- HfCuSiAs (P4/nmm), +2.25% shear strain between [001] and [100]: LDA density of electronic states g(E) within roughly 0.2 eV on either side of the Fermi level 0.182 states/eV per atom